First-principles data

Formula  System  Method  Result
gas-phase protolysis Ru(Me-amd)2(CO)2 + HN(CH3)2 → Ru(N(CH3)2)(Me-amd)(CO)2 + HMe-amd  HMe-amd: N,N'-dimethylacetamidine, Me-amd: N,N'-dimethylacetamidinate  ωB97X-V  newly formed Ru–N bond distance in product 1 1.94 Å; MBO(Ru–N) for the new bond in the first product 0.82; Hirshfeld charge q(Ru) in the first product 0.42 e
gas-phase reaction Ru(C2H5)Cp(CO)2 + SiH3NHSiH3 → Ru(N(SiH3)2)Cp(CO)2 + C2H6  second reactant: a molecular model of an imide bridge; surface modeled: silicon nitride  ωB97X-D3(BJ)  newly formed Ru–N bond distance in product 1 2.10 Å; MBO(Ru–N) for the new bond in the first product 0.65; Hirshfeld charge q(Ru) in the first product 0.40 e; d(H–C) of the new bond in the second product 1.10 Å; MBO of the newly formed H–C bond in product 2 0.98